Calculated properties

compound; symmetry; system; functional; result
Sr2Al2O5; Ima2; -; HSE06; volume per atom 12.4 Å^3/atom
InGaAsP; I212121; (110) surface; r²SCAN+rVV10; surface energy σ 0.83 J/m2
Zn2PtCa; Pnma; -; r²SCAN; net magnetization 0.00 μB per atom
NaInP2Se6; P-31c; (0001) surface; r²SCAN; ionisation energy 6.23 eV